Computed values

[r2SCAN] Bi₅Ge₂O₁₂ in #12: hydrostatic bulk modulus = 106 GPa
[r2SCAN] C₄GaZr₆ in #63: resistivity times mean free path along worst axis = 52.4 ×10⁻¹⁶ Ω m², spin polarisation of current = 17 %
[r2SCAN] Co₄NbNi in #216: log moment slope with log volume = 1.21, hydrostatic bulk modulus = 201 GPa
[r2SCAN+rVV10] ZrNb2Te6 in C2/m: plasma frequency = 1.34 eV, rms Fermi velocity = 2.77 ×10⁵ m/s, resistivity times mean free path = 83.6 ×10⁻¹⁶ Ω m², lowest plasma frequency = 0.80 eV, highest plasma frequency = 1.62 eV, resistivity times mean free path along best axis = 62.3 ×10⁻¹⁶ Ω m²